First-principles data

DFT-r2SCAN predicts that ML GeS (structure type: SnS) (at +2% biaxial strain, in a form with the polar displacement turned along the zigzag axis, on the polar form's lattice) (remark: not checked against measurements) has a total energy with respect to the polar structure of 1024.22 meV per 4-atom cell.
DFT-r2SCAN predicts that ML GeSe (structure type: SnS) (in a form with the polar displacement along the diagonal, on its own relaxed lattice) (remark: not checked against measurements; the gap closes away from the polar form, so it's sensitive to the k-mesh) has a total energy with respect to the polar structure of 105.66 meV per 4-atom cell.
DFT-r2SCAN gives the SnS-type phase of monolayer SnS (at +4% biaxial strain, in a form with no polar shift, on the polar form's lattice) (remark: not checked against measurements) a total energy with respect to the polar structure of 394.65 meV per 4-atom cell.